Calculated properties

Q: What does r2SCAN give for the Ca-Zn-Al compound Ca2ZnAl3 (space group Cm)?
A: The n(Zn 3d) per atom summed over filled states is 10, the occupied Zn 3d band center relative to the Fermi level is -7.33 eV, the n(Al 3p) per atom summed over filled states is 2.9 and the occupied Al 3p band center relative to the Fermi level is -2.32 eV.

Q: What does r2SCAN+rVV10 give for C7H12N2O3 (space group P-1)?
A: The n(C 2p) per atom summed over filled states is 2.7, the carbon 2p band centre (filled states only, valence band top at zero) is -5.35 eV, the n(H 1s) per atom summed over filled states is 0.7, the hydrogen 1s band centre (filled states only, valence band top at zero) is -5.96 eV, the n(O 2p) per atom summed over filled states is 4.8 and the oxygen 2p band centre (filled states only, valence band top at zero) is -3.00 eV.

Task: estimate the r2SCAN+rVV10 result for CHO (space group P-1).
Answer: n(C 2p) per atom summed over filled states 2.4, carbon 2p band centre (filled states only, valence band top at zero) -4.83 eV, n(H 1s) per atom summed over filled states 0.4, hydrogen 1s band centre (filled states only, valence band top at zero) -6.57 eV, n(O 2p) per atom summed over filled states 4.7 and oxygen 2p band centre (filled states only, valence band top at zero) -3.48 eV

Q: What does r2SCAN give for the Ba-Zn-In compound Ba3Zn8In3 (space group Immm)?
A: The n(In 5p) per atom summed over filled states is 2.8 and the occupied In 5p band center relative to the Fermi level is -2.55 eV.

Task: estimate the r2SCAN result for tetragonal tungsten bronze Ta4ZrBa3O15.
Answer: n(O 2p) per atom summed over filled states 5.0 and oxygen 2p band centre (filled states only, valence band top at zero) -2.49 eV

Task: estimate the r2SCAN result for gold indium antimonide (Au4In3Sb3) (space group P3m1).
Answer: n(Sb 5s) per atom summed over filled states 1.8, occupied Sb 5s band center relative to the Fermi level -9.21 eV, n(Sb 5p) per atom summed over filled states 3.3 and occupied Sb 5p band center relative to the Fermi level -3.46 eV

Q: What does r2SCAN give for the Sc-Au-Zn compound Sc2Au8Zn (space group Immm)?
A: The n(Sc 3d) per atom summed over filled states is 1.9, the occupied Sc 3d band center relative to the Fermi level is -2.85 eV, the n(Au 5d) per atom summed over filled states is 9.7, the occupied Au 5d band center relative to the Fermi level is -4.73 eV, the n(Zn 3d) per atom summed over filled states is 10 and the occupied Zn 3d band center relative to the Fermi level is -7.72 eV.

Task: estimate the r2SCAN result for NaMgGaS3O12 (space group R3c).
Answer: n(Ga 4s) per atom summed over filled states 0.5, gallium 4s band centre (filled states only, valence band top at zero) -8.84 eV, n(Ga 4p) per atom summed over filled states 0.9, gallium 4p band centre (filled states only, valence band top at zero) -6.86 eV, n(S 3p) per atom summed over filled states 1.2 and sulfur 3p band centre (filled states only, valence band top at zero) -6.39 eV